Al4SeS5 (Cm) was studied in r²SCAN+D3(BJ), where its average nearest-neighbor distance around S (CN = 3) equals 2.361 Å and its average nearest-neighbor distance around Se (CN = 3) equals 2.411 Å. Within r2SCAN, PbGe4SeSTe3 (Cm) is found to have an average nearest-neighbor distance around S (CN = 3) of 2.584 Å and an average nearest-neighbor distance around Se (CN = 3) of 2.703 Å. Hf2PtSe4S2 (Cm) was studied in HSE06+D3, where its average nearest-neighbor distance around S (CN = 3) equals 2.510 Å. Sb4SeS2Te3 (Cm) was studied in rev-vdW-DF2, where its average nearest-neighbor distance around S (CN = 3) equals 2.736 Å. Al8C2S5O3 (P1) was studied in HSE06, where its average nearest-neighbor distance around S (CN = 3) equals 2.283 Å. Within r²SCAN+D3(BJ), Pt5PdS12 (platinum palladium sulfide) (C2/m) is found to have an average nearest-neighbor distance around S (CN = 3) of 2.385 Å.